Simulation summary

| formula | symmetry | theory | result |
|---|---|---|---|
| Bi2La6PTe3 | C2/m | r²SCAN+rVV10 | average Bader volume of La 24.6 Å³; average Bader volume of Bi 44.7 Å³; average Bader volume of P 35.0 Å³; average Bader volume of Te 43.8 Å³ |
| Ti4Mn3LaO12 | Im-3 | r²SCAN+U | average Bader volume of La 16.3 Å³; average Bader volume of Mn 10.5 Å³; average Bader volume of Ti 6.9 Å³; average Bader volume of O 11.9 Å³ |
| Pd9ScCa2 | P4/mmm | DFT-r2SCAN | average Bader volume of Ca 11.3 Å³; average Bader volume of Sc 9.8 Å³; average Bader volume of Pd 18.6 Å³ |
| Co12Tm2P7 | P-6 | DFT-r2SCAN | average Bader volume of Tm 12.9 Å³; average Bader volume of Co 10.3 Å³; average Bader volume of P 13.6 Å³ |
| V5W5Cr2 | C2/m | DFT-r2SCAN | average Bader volume of V 10.7 Å³; average Bader volume of W 18.2 Å³; average Bader volume of Cr 12.2 Å³ |
| SnGa6Zn | P4/mmm | DFT-r2SCAN | average Bader volume of Zn 15.6 Å³; average Bader volume of Ga 18.5 Å³; average Bader volume of Sn 23.5 Å³ |
| Ba2ZnSi2 | C2/m | DFT-r2SCAN | average Bader volume of Ba 29.4 Å³; average Bader volume of Zn 22.0 Å³; average Bader volume of Si 30.8 Å³ |
| SrFeAl3 | Pm-3m | DFT-r2SCAN | average Bader volume of Sr 18.9 Å³; average Bader volume of Fe 35.8 Å³; average Bader volume of Al 14.7 Å³ |
| C38H34N6 | P-1 | r²SCAN+rVV10 | average Bader volume of C 10.6 Å³; average Bader volume of H 6.2 Å³; average Bader volume of N 15.3 Å³ |
| CaRhAsF | P4/nmm | DFT-r2SCAN | average Bader volume of Ca 12.5 Å³; average Bader volume of Rh 18.0 Å³; average Bader volume of As 22.3 Å³; average Bader volume of F 13.4 Å³ |
| CrSnMoO6 | P42nm | r²SCAN+U | average Bader volume of Cr 7.8 Å³; average Bader volume of Sn 9.8 Å³; average Bader volume of Mo 9.4 Å³; average Bader volume of O 12.1 Å³ |
| Zn4Eu8Ba5O21 | I4/m | DFT-r2SCAN | average Bader volume of Ba 23.6 Å³; average Bader volume of Eu 14.7 Å³; average Bader volume of Zn 9.6 Å³; average Bader volume of O 13.8 Å³ |
| Pd2Pt4Sb | P1 | DFT-r2SCAN | average Bader volume of Pd 14.7 Å³; average Bader volume of Pt 16.7 Å³; average Bader volume of Sb 15.1 Å³ |
| FeSmB4 | Pbam | DFT-r2SCAN | average Bader volume of Sm 14.8 Å³; average Bader volume of Fe 10.1 Å³; average Bader volume of B 8.8 Å³ |
| CuBi2AgSe4 | Pmn2_1 | r²SCAN+rVV10 | average Bader volume of Ag 23.5 Å³; average Bader volume of Bi 30.4 Å³; average Bader volume of Cu 15.5 Å³; average Bader volume of Se 32.3 Å³ |
| C19H17NaO19Zn3 | P1 | r²SCAN+rVV10 | average Bader volume of Na 8.5 Å³; average Bader volume of Zn 9.3 Å³; average Bader volume of H 3.5 Å³; average Bader volume of C 8.5 Å³; average Bader volume of O 16.1 Å³ |
| NpLiCl6 | C2/m | r²SCAN+rVV10 | average Bader volume of Li 3.7 Å³; average Bader volume of Np 16.9 Å³; average Bader volume of Cl 30.8 Å³ |
| Pt4RhRu4 | I4/mmm | DFT-r2SCAN | average Bader volume of Ru 13.0 Å³; average Bader volume of Rh 13.9 Å³; average Bader volume of Pt 15.7 Å³ |
| C17H18O | P-1 | r²SCAN+rVV10 | average Bader volume of C 10.2 Å³; average Bader volume of H 6.6 Å³; average Bader volume of O 17.3 Å³ |
| Mg2AuGa8 | P4/mmm | DFT-r2SCAN | average Bader volume of Mg 6.3 Å³; average Bader volume of Au 23.9 Å³; average Bader volume of Ga 20.5 Å³ |
| WNbB3 | Cmcm | DFT-r2SCAN | average Bader volume of Nb 11.1 Å³; average Bader volume of W 13.1 Å³; average Bader volume of B 8.1 Å³ |
| alpha-Ir2NdSi2 | - | DFT-r2SCAN | average Bader volume of Nd 18.0 Å³; average Bader volume of Ir 21.3 Å³; average Bader volume of Si 12.4 Å³ |
| AlAtBr6 | P2_1 | r²SCAN+rVV10 | average Bader volume of Al 5.3 Å³; average Bader volume of At 33.0 Å³; average Bader volume of Br 38.9 Å³ |
| Mg15Si | P-6m2 | DFT-r2SCAN | average Bader volume of Mg 13.9 Å³; average Bader volume of Si 46.4 Å³ |